DFT results

YInSc4AlN7 [Imm2] by PET-OMat-S (machine-learned potential) (remark: doubtful: the cell and its end members may not have kept one structure) -> enthalpy of mixing ΔH_mix from the Imm2 end members Y2Sc4AlN7 and In2Sc4AlN7 7.327 meV per atom